According to PBEsol+DMFT, a neutral Hf-site vacancy (next to 6 N) in Hf₂Nb₄CN₅ (space group P3m1) (calculated in a cell of 48 atoms) has a largest lasting magnetic moment of any d shell in the paramagnetic regime of 0.077 μB and a largest equal-time local magnetic moment of any d shell of 1.622 μB. According to r²SCAN, Sn at the Zn position in LaHg₂Zn (space group Fm3̄m) (1 out of 8) has a DOS within ~0.4 eV of EF of 0.423 states/eV per atom. According to HSE06, Y₂CuTe (001) (space group Cmcm) (d_slab = 8.7 Å) has an electron work function of 3.14 eV. According to HSE06, the (100) surface of Cd2SnGeAs4 (space group I-42m) (11.8 Å film) (remark: doubtful: it includes the strain energy of another functional's geometry) has a surface energy σ of 0.63 J m⁻². According to r²SCAN, Ga at the In position in Mg₈Ag₂In (space group Imm2) (1 out of 4) has a cell parameter a of 4.688 Å, a lattice parameter b of 14.07 Å, a lattice parameter c of 6.971 Å, an average distance from the dopant site to its 9 nearest neighbors of 2.864 Å and a change in average atomic volume of -0.885 %. According to r²SCAN, Zn at the Ga position (site 2 of 3) in La₂NiGa₈ (space group Cmmm) (1 out of 24) (remark: doubtful: the cells may differ in a second way, such as a distortion that only some of them made, so their differences needn't come from the stated change) has a DOS within ~0.4 eV of EF of 0.396 states/eV per atom. According to AM05, Bi at the Ni position in A15 V₃Ni (1 out of 8) has a DOS within ~0.4 eV of EF of 1.317 states/eV per atom. At the HSE06 level, neutral Pd on the Ga site in ordered PdGa₀.₂₅Al₀.₇₅ (space group R3) (calculated in a cell of 32 atoms) shows a DOS within ~0.4 eV of EF of 0.308 states/eV per atom.